{"formula": "non-crystalline InGaZnO4 formed by cooling at 3 kelvin per picosecond", "case": "O atom (neighbours In at 2.05 Å (which has 5 O), In at 2.06 Å (4 O), In at 2.17 Å (5 O); 3.0 Å from the defect) at an O vacancy (charge +2; the missing O was bonded to 2 In, 1 Ga and 1 Zn; nearest metals In at 2.4 Å, In at 2.5 Å, Zn at 2.5 Å, Ga at 2.9 Å and Ga at 3.4 Å)", "xc": "r2SCAN with half a core hole", "remark": "such values missed their lab check; a learned potential made the glass", "shift in the O K-edge absorption threshold with respect to the same atom without the defect [eV]": -0.63, "O K-edge absorption centroid shift relative to the same atom without the defect [eV]": -0.06}